Simulation summary

Task: estimate the r²SCAN result for monoclinic Ag$_{3}$La$_{4}$Ru$_{2}$ [C2/c].
Answer: Ag 4d orbital occupancy per atom 9.8 and occupied Ag 4d band center relative to the Fermi level -4.98 eV

Q: What does r²SCAN give for tetragonal CaRu$_{4}$Y$_{5}$ [P4/mmm]?
A: The wavelength at the reflectance minimum is 400 nm and the reflectance at the local minimum of the reflection spectrum is 35 %.

Task: estimate the HSE06 result for YKGeS₃ [P2₁/m].
Answer: theoretical bandgap 1.72 eV

Q: What does r2SCAN+rVV10 give for orthorhombic ordered Ba$_{0.75}$Sr$_{0.25}$Po [Cmmm]?
A: The mean Bader effective charge Q$_{B}$ of Ba is 1.37 e, the mean Bader effective charge Q$_{B}$ of Sr is 1.48 e and the mean Bader effective charge Q$_{B}$ of Po is -1.40 e.

Task: estimate the HSE06 result for KBrCl [C2/m].
Answer: theoretical direct band gap 3.60 eV and theoretical band gap with SOC 3.53 eV

Task: estimate the r²SCAN result for Mg2ZnTeO6 [R3].
Answer: energy offset between the first and second valence bands 0.10 eV

Task: estimate the r2SCAN+U result for triclinic Cs$_{2}$F$_{12}$TlV$_{3}$ [P-1].
Answer: conduction-band density-of-states effective mass 11 m_e, N$_{c}$ at 300 K 8.9e+20 per cm³, gap to the next-higher conduction band in the same spin channel 0.00 eV, exchange splitting between the conduction band minima of the two spin channels 1.26 eV, hole mass 20 m_e and m$_{dh}$* 7.6 m_e

Task: estimate the r2SCAN+U result for triclinic CrLiO$_{14}$P$_{4}$V [P1].
Answer: electron band mass 5.50 m_e

Task: estimate the r2SCAN+U result for tetragonal Fe$_{3}$O$_{12}$Sr$_{4}$W [P4/mmm].
Answer: valence band effective density of states N$_{v}$ at 300 K 1.1e+20 per cm³, energy separation to the next valence band of the same spin 0.20 eV and energy spacing ΔE between the α- and β-spin valence-band tops 0.27 eV

Q: What does r²SCAN give for hexagonal Al$_{11}$Mg [P6/mmm]?
A: The ρλ along the worst axis is 7.06 ×10⁻¹⁶ Ω m².

Task: estimate the r2SCAN+rVV10 result for rhombohedral GaScTe$_{2}$ [R-3m].
Answer: V/N 27.6 A^3/atom

Q: What does r2SCAN+U give for monoclinic Li$_{2}$Na$_{2}$NiO$_{6}$Te [C2]?
A: The electron band mass is 0.54 m_e.